Crystal, Symmetry, Theory, Result
TbMnInBr6, P-31c, r²SCAN+U+rVV10, first-neighbor distance r(Mn–Br) 2.70 Å; first-neighbor distance r(Tb–Br) 2.80 Å; first-neighbor distance r(In–Br) 3.23 Å
InAcBaS₄, #11, r²SCAN+rVV10, first-neighbor distance r(In–S) 2.42 Å; first-neighbor distance r(Ac–S) 3.02 Å; first-neighbor distance r(Ba–S) 3.08 Å
La3Si2O, C2/c, r²SCAN, first-neighbor distance r(La–O) 2.25 Å; dNN(Si–Si) 2.43 Å
BaSr2Al5, P63/mmc, r²SCAN, dNN(Al–Al) 2.72 Å; first-neighbor distance r(Sr–Al) 3.41 Å; first-neighbor distance r(Ba–Al) 3.74 Å
C₁₈H₁₅FN₂O₂, #2, r²SCAN+rVV10, first-neighbor distance r(C–H) 1.08 Å; first-neighbor distance r(C–O) 1.22 Å; dNN(N–N) 1.33 Å; first-neighbor distance r(C–N) 1.35 Å; first-neighbor distance r(C–F) 1.36 Å; dNN(C–C) 1.38 Å
FeMn₃La₂Ge₄, #115, r²SCAN, first-neighbor distance r(Fe–Ge) 2.49 Å; first-neighbor distance r(Mn–Ge) 2.49 Å; first-neighbor distance r(La–Ge) 3.27 Å
HfNi₂Ge, #194, r²SCAN, first-neighbor distance r(Ni–Ge) 2.42 Å; first-neighbor distance r(Ni–Hf) 2.67 Å
MnLaRbS₃, #63, r²SCAN+rVV10, first-neighbor distance r(Mn–S) 2.35 Å; first-neighbor distance r(La–S) 2.88 Å; first-neighbor distance r(Rb–S) 3.40 Å